Computed values

Task: estimate the LAK on r²SCAN geometries result for an In atom (bonded to 5 O; 2.22 Å from the defect) at an O vacancy (charge +2; the missing O was bonded to 1 In and 3 Zn; nearest metals Zn at 2.0 Å, In at 2.2 Å, Zn at 2.4 Å, Zn at 2.7 Å and Zn at 3.3 Å) in InGaZnO$_4$ in the amorphous state (remark: such values missed their lab check, which had only other elements; a learned potential made the glass; includes a lasting rearrangement of the glass).
Answer: QCC C_Q for In-115 297 MHz